Calculated properties

## SrMgInAl2 (Imm2)
SevenNet-l3i5 (machine-learned potential) results
remark: without LO-TO splitting
highest zone-center phonon: 265 cm⁻¹

## TiN (titanium nitride) (P-6m2), using the MoN cell parameters
r2SCAN results
remark: without LO-TO splitting
highest zone-center phonon: 452 cm⁻¹

## Ba2CaB2Se6 (C2/m)
r2SCAN results
hole mass (harmonic mean over directions): 0.594 m_e
highest zone-centre vibration of the computed cell: 736.6 cm⁻¹

## InAsO3 (R3m)
DD-PBE0 results
calculated band gap: 5.12 eV

## NaF2 (C2/m)
PBEsol results
static dielectric constant: 12.8

## MgK2ZnH5F (I4mm)
r2SCAN results
hole mass (harmonic mean over directions): 0.536 m_e
highest zone-centre vibration of the computed cell: 1413 cm⁻¹

## Ge7C (Pm)
MACE-MPA-0 (machine-learned potential) results
elastic Debye temperature: 310.8 K

## Y3ZnAlIn (I4/mmm)
HSE06 results
density of states within about 0.4 eV of the Fermi level: 0.423 states/eV per atom
shear modulus (Hill average): 41.36 GPa
Young's modulus (Hill average): 102.2 GPa
highest zone-centre vibration of the computed cell: 235.0 cm⁻¹
energy of mixing from Y3ZnAl2 and Y3ZnIn2 in the P4/mmm structure: 11.18 meV/atom
Poisson's ratio (Hill average): 0.235

## Au2Al (C2/m)
r2SCAN results
mean distance from the Au site to its 12 nearest neighbours: 2.944 Å

## SiGe3O8 (P-4), +1.2% equibiaxial strain in (001)
HSE06 results
strain normal to the (001) plane: -0.886 %

## Mg2BeSe3 (Cc)
r2SCAN results
calculated band gap: 3.45 eV

## Sc2Ru3Ga (Cmmm)
OFR2 results
formation energy: -0.47 eV per atom